1. complex of one sulfur vacancy and 2 fluorine atoms near the interface of amorphous HfO₂ on single-layer WS₂, 1.5 Å from interface 1 in monolayer WS₂: HISS (remark: one site in one model; shallow levels aren't counted; includes a wider rearrangement of the stack) stable charge with the Fermi level at the VBM of monolayer WS2 2 e, stable charge with the Fermi level at the CBM of monolayer WS2 -2 e